Computed values

At the HSE06-D3(BJ)//r2SCAN+rVV10 level, the reaction Zr(HCOO)3* + F* + HCOOH(g) → Zr(HCOO)4* + HF(g) at the added Zr atom (originally bonded to 6 F) on β-ZrF₄(100) with one added ZrF₄ unit (1.54 nm² supercell) (remark: not checked against measurements) shows a reaction energy of the ligand's uptake of 0.15 eV.
At the optB88-vdW//rev-vdW-DF2 level, CH₃ on CO/Mo(321) at a precoverage of 9.0 CO/nm² (supercell area of 1.11 nm²) (remark: the same calculation in rev-vdW-DF2 missed its lab check on clean surfaces; the layer has a lower arrangement that the search missed; the search may have missed a lower arrangement of the layer) shows an adsorption energy (negative if bound) of -2.22 eV.
At the HSE06-D3(BJ)//r2SCAN+rVV10 level, the etch step (*N)SiF3 + HF(g) + NH3(g) → *NH + NH3(g) + SiF4(g) (HF breaking the last Si-N back bond, with NH3 as the proton's relay; once the site has reacted with 2 HF) on amorphous Si₃N₄ slab bearing 4.3 NH₂ and 4.3 NH per square nanometer of surface (surface Si with pre-reaction bonds to F of 1.58, 1.58 and 1.58 Å and to N of 1.67 Å, of which the 1.67 Å one breaks, lateral cell area 1.16 nm²) (remark: its edge-sharing tetrahedra may be unusually reactive; one patch of a glass that a learned potential made; one site of one small amorphous model; the surface is metastable, as it has a lower form) shows a calculated gap of the thin slab with its surface states (after the step, with any gaseous product gone) of 4.25 eV, a highest occupied level of the slab (after the step, with any gaseous product gone, relative to vacuum) of -5.11 eV and a lowest unoccupied level of the slab (after the step, with any gaseous product gone, relative to vacuum) of -0.85 eV.
At the optB88-vdW//rev-vdW-DF2 level, Ru(hfac)2(CO)2 adsorbed on Ru(0001) precovered with 3.8 NH per nm² (1.59 nm² cell, hfac: hexafluoroacetylacetonate) (remark: the same calculation in rev-vdW-DF2 missed its lab check on clean surfaces) shows an adsorption energy (negative if bound) of -2.92 eV and a change in adsorption energy from the clean surface (positive if weaker) of 0.57 eV.
At the r2SCAN+rVV10 level, one Ag atom adsorbed on the Ir(111) slab with an applied equibiaxial tensile strain of 3% (remark: this method missed its lab check on metal adatoms; the program warned about an electronic state) shows an adsorption energy from the free atom (negative if bound) of -3.073 eV.
According to LAK on r2SCAN geometries, an H atom (neighbours Zn at 1.86 Å (which has 3 O), In at 2.02 Å (5 O), In at 2.02 Å (2 O); nearest O at 2.70 and 2.71 Å) at an O vacancy holding one H (charge 0; as H on metal; the missing O was bonded to 2 In and 2 Zn; nearest metals In at 1.6 Å, In at 2.1 Å, Zn at 2.3 Å, Zn at 3.1 Å and Zn at 3.5 Å) in amorphous In-Ga-Zn-O (In:Ga:Zn = 5:1:6) (remark: a learned potential made the glass; it may ionize in a larger cell; this form is never the stable one in HSE06) has a net s spin on the atom (in its PAW sphere) of 0.032 electrons.
At the r2SCAN+rVV10 level, t-phase HfO₂ (space group P42/nmc) with 6.25 cation% Ca and 12.5 cation% Nb (unstressed, disorder represented by a single Hf₂₆Nb₄Ca₂O₆₄ quasirandom cell) (remark: this method missed its lab check; the tetragonal cell is distorted, and is tetragonal only on average) shows an energy relative to the polar Pca21 phase of 41.8 meV per formula unit.
According to B3LYP-D4/C-PCM with 12 explicit outer waters, aqueous [Ce(NCS)(H2O)7]²⁺ (dodecahedral, doublet, ligand bound by 1 N; ligand, in any protonation state: thiocyanate) has a mean bond length from Ce to the ligand's N of 2.601 Å, a mean bond length from Ce to water of 2.592 Å, a number of hydrogen bonds donated to the outer waters of 14 and a number of hydrogen bonds accepted from the outer waters of 9.